DFT results

HISS predicts that Mg on C's site in C (Fd-3m) (net spin 1 μB at charge -1 and 0 μB at charge -2) (remark: this method missed its lab check) has a transition level above valence band (-1/-2) of 3.26 eV and a transition level below conduction band (-1/-2) of 2.76 eV.
rev-vdW-DF2 predicts that subsurface interstitial N under the stepped Rh(211) surface (the most weakly bound atom of an adsorbed layer of 5.6 N atoms/nm² (4 per cell), with the others left on the surface, most stable site up to 2.15 Å deep) (remark: this method missed its lab check on pure metals; reference state: metastable, as a structure with two adatoms bonded lies lower) has an energy relative to N on the surface of 0.81 eV.
transition-state theory on r2SCAN+rVV10 gives the reaction Si-Si + NH3 → Si-NH2 + H-Si of one molecule with one Si-Si bond in silicon-rich a-SiN:H ([H] = 13 at.%, cell composition Si52N56H16) (one 2.43 Å site chosen for a low transition-state energy, attacked Si having 3 N and 1 Si nearest neighbours, leaving Si having 1 H, 2 N and 1 Si, at angles of 106°, 110° and 117° to the bond) (remark: not checked against measurements; the glass is a bond-switching model; other bonds change too; the highest of 2 saddles; leaves out any barrier to the bond's final parting; a higher saddle may lie on the way; no tunnelling or back reaction) a log10 of the prefactor in s⁻¹ (including the zero-point term, 900 °C) of 12.9.
r²SCAN gives 4H-SiC (P63mc) with O on 1.56% of the Si sites (7.6×10²⁰ cm⁻³) (periodic array of neutral dopants, site beside 4 C (hexagonal), at the undoped r2SCAN lattice, site symmetry m, no spin-orbit coupling) (remark: not checked against measurements; another form is close in energy, and other methods may prefer it; one dopant per cell can't show mixed charge states) a number of free carriers per dopant in the host's bands of 0.00.
RPBE on rescaled rev-vdW-DF2 geometries predicts that diffusion of subsurface F toward the Si-terminated ZrSi2(021) surface (axes c < a < b, the most weakly bound atom of an adsorbed layer of 9.8 F atoms/nm² (6 per cell), with the others left on the surface, from its most stable site up to 2.58 Å deep to that on the surface) (remark: not checked against measurements; metastable, as a structure with a displaced host atom lies lower; a whole plane shifted sideways, so it may depend on the slab's size; a lower minimum on the inner side makes the barrier from there higher; the saddle leads to a state with another adatom moved) has an overall barrier (without zero-point energy) of 1.05 eV.
PBEsol ΔSCF on r2SCAN geometries gives nitrogen replacing phosphorus adjacent to the hydrogen interstitial in zinc-blende InP (charge +1, atom: In with 1 N at 2.25 Å and 3 P at 2.54 to 2.58 Å, 2.3 Å from the defect) (remark: such values missed their lab check, which had only other elements; one k-point can split like atoms by about 0.3 eV) a core-level In 3d binding-energy shift (relative to the perfect crystal) of 0.37 eV.
optB88-vdW//rev-vdW-DF2 gives N2H4(ads) → NH2NH(ads) + H(ads) on MeCp-covered Ir(211) (1.6 MeCp/nm²) (in-plane cell area 1.82 nm²) (remark: not checked against measurements) a reaction energy (each species adsorbed separately) of -0.66 eV.
LAK on r2SCAN geometries gives a Zn atom (bonded to 5 O; 3.66 Å from the defect) at an O vacancy holding one H (charge +1; as H on metal; the missing O was bonded to 1 In, 1 Ga and 1 Zn; nearest metals Ga at 1.7 Å, Zn at 1.8 Å, In at 2.3 Å, Zn at 3.4 Å and In at 3.5 Å) in non-crystalline In–Ga–Zn oxide with [In]:[Ga]:[Zn] = 5:1:3 (remark: such values missed their lab check; a learned potential made the glass) a quadrupole coupling C_Q of ⁶⁷Zn of 21.0 MHz.
r2SCAN on HSE06 geometries gives rhenium replacing silicon in β-N4Si3 (charge +1, spin 1, about Cs symmetry, nucleus: N with 2 Si at 1.76 Å and 1 Re at 1.94 Å, 1.94 Å from the atom with the most spin) a quadrupole coupling eQVzz/h of ¹⁴N of -1.61 MHz and a net spin on the atom (in its Voronoi cell) of 0.139 electrons.
r2SCAN on HSE06 geometries predicts that lithium replacing gallium adjacent to an oxygen vacancy in beta-Ga2O3 (charge -1, spin 1/2, on the O site with 3 Ga at a mean 1.91 Å and the Ga site with 6 O at a mean 2.00 Å, about C1 symmetry, nucleus: O with 3 Ga at 1.83 to 1.95 Å, 3.26 Å from the atom with the most spin) (remark: this charge is never the stable one) has a quadrupole coupling eQVzz/h of ¹⁷O of 4.90 MHz and a net spin on the atom (in its Voronoi cell) of 0.026 electrons.
r²SCAN gives an O atom (bonded to 3 Zn; to 1 In and 3 Zn without the defect; 3.41 Å from the defect) at interstitial H (charge -1; as a hydroxyl; nearest metals In at 2.2 Å, Zn at 2.3 Å, Zn at 2.3 Å, Zn at 2.5 Å and Zn at 2.8 Å) in amorphous In-Zn oxide (In:Zn = 1:1) (remark: such values missed their lab check; a learned potential made the glass; it may ionize in a larger cell; metals trap two of the electrons, and in HSE06 such forms are almost never as stable as charge +1) a quadrupole coupling C_Q of ¹⁷O of 5.06 MHz and a field-gradient asymmetry η of 0.78.
r2SCAN+rVV10 predicts that the etch step (*Ge)2GeCl2 → the surface without it + GeCl2(g) (GeCl2 leaving; once the site has reacted with 1 HCl) on hydrogen-passivated Ge(100)-2×1 surface with one hydrogen atom on each dimer atom (simulation cell of 1.28 nm²) has a zero-point correction to the reaction energy (to the separated products) of -0.07 eV.
RPBE//rev-vdW-DF2 gives the reaction NiCp(NO)* → Ni(Cp)* + NO* on Si-terminated NiSi2(111) precovered with 2.6 N(CH3)2 per nm² (1.15 nm² cell) (remark: the reactant is unbound in this method, so this means little) an activation barrier from the adsorbed reactant of 0.42 eV.
r2SCAN on HSE06 geometries gives lithium replacing gallium adjacent to phosphorus replacing nitrogen in wurtzite GaN (P63mc, #186) (charge -1, spin 1/2, about C3v symmetry, nucleus: Ga with 4 N at 1.90 to 1.97 Å and 1 Li at 2.69 Å, 4.7 Å from the atom with the most spin, mean of 3 alike) (remark: the isotropic part lacks core polarization; in a test radical the isotropic part was over 25% off the all-electron value) an isotropic ⁶⁹Ga hyperfine coupling a of -2.49 MHz and an axial ⁶⁹Ga hyperfine coupling b (A∥ = a + 2b) of 3.59 MHz.
rev-vdW-DF2//r2SCAN+rVV10 gives the reaction Sc* + 3 F* + 3 Zn(C2H5)2(g) → Sc vacancy + Sc(C2H5)3(g) + 3 ZnF(C2H5)(g) at a top Sc atom (originally bonded to 5 F) on five-coordinate site of ScF3(100) (surface area of 1.62 nm² per cell) (remark: r2SCAN+rVV10 missed its lab check on which materials etch; includes a rearrangement of the surface; the vacancy's form may be peculiar to r2SCAN+rVV10) an overall reaction energy per atom removed of 9.11 eV.
PBEsol predicts that one Ag atom adsorbed on the W(110) slab with an applied equibiaxial tensile strain of 3% (remark: not checked against measurements) has a hopping diffusion barrier in the easiest direction of 0.233 eV.
HSE06 gives Ga on Al's site next to Li on Al's site in wurtzite AlN (P63mc) (charge -1, spin 1/2, about Cs symmetry, nucleus: N with 3 Al at 1.88 to 1.89 Å and 1 Ga at 1.97 Å, 2.97 Å from the atom with the most spin) an isotropic ¹⁴N hyperfine coupling a of 3.46 MHz, an axial ¹⁴N hyperfine coupling b (A∥ = a + 2b) of 2.48 MHz, a quadrupole coupling eQVzz/h of ¹⁴N of 1.10 MHz, a field-gradient asymmetry η of 0.03, a net spin on the atom (in its Voronoi cell) of 0.043 electrons and a net s spin on the atom (in its PAW sphere) of 0.002 electrons.
r2SCAN+rVV10 gives the band of the bend of OH bonded to two Al (the higher in wavenumber of 2 such; one mode per cell) at the reacting site after the step O-H* + RuCp2 → O-Ru(C5H5)* + CpH on hydroxylated (0001) surface of α-Al2O3 at a bridging OH coverage of 15.3 nm⁻² (in-plane cell area of 1.4 nm²) (remark: the product may have lower forms; less sure, as it couples to atoms that were held) a share of the named motion in the band of 80 %.
optB86b-vdW on r2SCAN geometries predicts that silicon diffusion by exchange with a vacancy in AlRh (Pm-3m, #221) (at an Al lattice site with a paired Al vacancy, rich limits bounded by the pure elements or by spontaneously forming vacancies, no competing compounds included) (remark: the same calculation in r2SCAN missed its lab check; diffusion in real samples may be far faster) has an activation energy of diffusion with equilibrium vacancies (Rh-rich) of 1.79 eV and an activation energy of diffusion with equilibrium vacancies (Al-rich) of 3.52 eV.
LAK on r2SCAN geometries predicts that an O atom (bonded to 1 In and 2 Ga at 1.88 to 2.19 Å) in non-crystalline In–Ga–Zn oxide with [In]:[Ga]:[Zn] = 2:3:1 (pristine structure from quench run 4) (remark: such values missed their lab check; a learned potential made the glass) has a quadrupole coupling C_Q of ¹⁷O of 5.76 MHz.
HSE06 gives an Al atom (bonded to 4 N at 1.80 to 1.95 Å; 3.7 Å from the defect's centre; 1.4 Å into the Al0.25Ga0.75N from the interface at the N face (000-1) of Al0.25Ga0.75N) at interstitial H (charge -1; 4.6 Å into the Al0.25Ga0.75N from the interface at the N face (000-1) of Al0.25Ga0.75N) in a stack of Si3N4 on polar Al0.25Ga0.75N surfaces (remark: one small model of the interface) an intrinsic-atomic-orbital (IAO) charge of Al (ground state) of 1.08 e.
rev-vdW-DF2 predicts that the elementary step HCOOH* → HCO* + OH* over Mo(110) in the presence of 1.7 preadsorbed C6H6 species per nm² (in-plane cell area 1.75 nm²) (remark: this method missed its lab check on clean surfaces' barriers; any barrier to entering the layer is left out) has an energy of the transition state relative to the gas-phase reactant of -1.53 eV.
PBEsol on r2SCAN+rVV10 geometries gives a substrate-free (0001) slab of 4 cation planes cut from hexagonal La2O3 (space group P-3m1) (2 F for each of 3 O removed from each face per 53 Å² cell, 2×2, Miller indices referred to a 3.9 × 3.9 × 6.1 Å cell) (remark: not checked against measurements; the film left that phase as it relaxed, and what it became depends on the search; the phase may yet survive in DFT) an excess energy per surface area (mean of both faces, relative to the crystal and free HF and H2O at 0 K) of -1.660 J/m², an energy relative to the bulk hexagonal (P-3m1) phase and free HF and H2O at 0 K of -692.0 meV per cation, an energy change from the bare film (per O replaced by 2 F, taking up HF and giving off H2O, negative if favorable) of -2.728 eV and a magnitude of the difference between its faces' vacuum levels of 0.00 eV.
LC-ωPBE-D3(BJ)/SMD//B3LYP-D4 gives the wet-etch step in which aqueous HF2⁻ breaks the Si-O bond of the SiO2 cluster model Si(OH)2F-OSi(OH)3 (associative pathway, 6 additional explicit waters, etchant concentration 1 mol/L) (remark: this method missed its lab check; the change with temperature is unreliable) a log10 of the Eyring rate per bond in s⁻¹ (80 °C, 1 mol/L of etchant) of 6.0.
RPBE//rev-vdW-DF2 gives the reaction Ni(CH2CHCH2)2* → Ni(CH2CHCH2)(CH2CCH2)* + H* on Ni-terminated δ-Ni2Si(100) (axes b < a < c) precovered with 2.9 CH2CHCH2 per nm² (1.05 nm² cell) (remark: the layer rearranges into a higher form than its reference, and a lower one may exist; the reactant is unbound in this method, so this means little) an activation barrier from the adsorbed reactant of 1.29 eV.
LAK ΔSCF on r2SCAN geometries gives an In atom (with a share of the trapped electrons; neighbours O at 2.10, 2.19 and 2.26 Å; nearest metal In at 3.26 Å; 1.86 Å from the defect) at an O vacancy (charge 0; the missing O was bonded to 4 In; nearest metals In at 1.9 Å, In at 2.3 Å, In at 2.5 Å, In at 2.7 Å and Zn at 3.1 Å) in a-In-Zn-O (cation ratio In:Zn = 5:1) (remark: not checked against measurements; a learned potential made the glass; it may ionize in a larger cell) a core-level In 3d binding-energy shift (relative to its element's mean in the defect-free film) of -0.61 eV.
rev-vdW-DF2 gives the band of the symmetric C-H stretch of CH2 bonded to C and Si (one mode per cell) at the reacting site after the step O-H* + O-Si(nPr)Cl2* → (O)2Si(nPr)Cl* + HCl (earlier: Si(nPr)Cl3 binds at O-H and loses Cl as HCl) on a-SiO2 terminated by OH at an areal density of 4.1 nm⁻² (in-plane cell area of 1.5 nm²) (remark: not checked against measurements; one small patch, and a learned potential made the glass; the product may have lower forms) an infrared intensity (per cell, field normal to the surface) of 0.4 km/mol.
HSE06 gives silicon replacing hafnium adjacent to titanium replacing hafnium in baddeleyite-type HfO2 (charge -1, spin 1/2, about C1 symmetry, nucleus: Hf with 7 O at 2.06 to 2.24 Å, 3.34 Å from the atom with the most spin) a net spin on the atom (in its Voronoi cell) of 0.001 electrons and a net d spin on the atom (in its PAW sphere) of 0.001 electrons.
r²SCAN predicts that a Zn atom (bonded to 4 O; 3.04 Å from the defect) at interstitial H (charge -1; as H on metal; nearest metals Zn at 1.6 Å, Ga at 2.9 Å, In at 3.0 Å, Zn at 3.0 Å and In at 3.5 Å) in non-crystalline In–Ga–Zn oxide with [In]:[Ga]:[Zn] = 2:1:2 (remark: not checked against measurements; a learned potential made the glass; usually not the lowest form at this charge; without the cell's charged background, about 0.2 eV higher per unit of positive charge; with the core hole its sign may differ) has an initial-state Zn 1s binding-energy shift (relative to its element's mean in the defect-free film) of 0.08 eV and an initial-state Zn 1s binding-energy shift (relative to the same atom without the defect) of 0.01 eV.
harmonic transition-state theory on rev-vdW-DF2 gives the splitting of adsorbed PH3 into adsorbed PH2 and one hydrogen adatom on the silicon-terminated (10-11) plane of hexagonal MoSi2 (remark: this method missed its lab check on barriers) a log10 of the forward rate constant in s⁻¹ (200 °C) of 9.0, a log10 of the forward rate constant in s⁻¹ (300 °C) of 9.7, a log10 of the forward rate constant in s⁻¹ (400 °C) of 10.2 and a log10 of the reaction probability per collision from the gas (300 °C) of 0.0.
ωB97M-V//ωB97X-D3(BJ) predicts that the gas-phase dissociative electron attachment e⁻ + Y(OH)(OEt)2 → Y(OH)(OEt)⁻ + OEt (remark: not checked against measurements; a structure keeps a stray imaginary mode) has a thermochemical threshold energy at 0 K of 3.97 eV.
HISS gives a near-interface O interstitial at Al2SiO5 on GaN(0001) (3.1 Å into the amorphous Al2SiO5 from interface 2, the N face, (000-1), of GaN against Al2SiO5, bonded to 1 Al + 1 O at charge +1, bonded to 1 Al + 1 Si at charge -2) (remark: one site in one model; includes a wider rearrangement of the stack; the defect moves or rebonds away from this site; the same calculation in HSE06 missed its lab check) a transition level above valence band of GaN (0/-2) of 2.29 eV.